First-principles data

reaction Rh(C2H4)2(Cp)* + H* → Rh(C2H4)2* + CpH* on Rh(211) precovered with 11.2 H per nm², A = 1.78 nm²
functional: r2SCAN+rVV10//rev-vdW-DF2
remark: the same calculation in rev-vdW-DF2 missed its lab check on clean surfaces' barriers; an adsorbate's ring lies on the surface, and has nearly left its metal; an adsorbed state may be short-lived; only an estimate, as no saddle converged; the slab's lower magnetic state isn't used
ETS − EIS, with the reactants adsorbed separately as the initial state: 0.71 eV